Simulation summary

4H-SiC in P6₃mc, no. 186, Ti interstitial, 4H polytype, charge 0, spin 1, about Cs symmetry, nucleus: C with 4 Si at 1.88 to 1.89 Å, 4.99 Å from the atom with the most spin, mean of 2 alike | r²SCAN on HSE06 geometries (remark: the ground state is unsure; in a test radical the isotropic part was over 25% off the all-electron value) | isotropic ¹³C hyperfine coupling constant 8.21 MHz | dipolar part of the ¹³C hyperfine interaction, (A∥ − A_iso)/2 0.35 MHz